Computed values

Q: What does ωB97M-V//ωB97X-D3(BJ) give for gaseous YCl2(CO) (name: carbonyldichloroyttrium) (remark: not checked against measurements)?
A: The EA_ad is 1.20 eV.